{"compound": "Si(100)-(2×1), with one H on each dimer atom", "system": "etch step (*Si)2(*SiH)SiH + H2O(g) + H2O(g) → (*Si)2SiH(OH) + *SiH2 + H2O(g) (H2O breaking the Si-Si dimer bond, with a second H2O as the proton's relay), 1.18 nm² cell", "method": "rev-vdW-DF2//r2SCAN+rVV10", "remark": "r2SCAN+rVV10 missed its lab check on barriers", "intrinsic barrier from the adsorbed state [eV]": 1.10, "transition-state energy relative to the separated reactants [eV]": 0.60, "reverse barrier from the adsorbed products [eV]": 1.58}
{"compound": "low-quartz SiO₂ (0001) surface covered with geminal silanols at 9.7 OH groups per nm²", "system": "etch step (*O)2SiF2 + CF2(g) → (*O)SiF2-CF2-*O (CF2 inserting into the Si-O back bond), 1.44 nm² cell", "method": "HSE06-D3(BJ)//r2SCAN+rVV10 with a CCSD(T) cluster correction", "remark": "r2SCAN+rVV10 missed its lab check on barriers; a higher saddle may lie on the way", "ΔE‡ relative to the adsorbed reactants [eV]": 1.60, "transition-state energy relative to the separated reactants [eV]": 1.16, "activation energy of the reverse reaction [eV]": 1.12}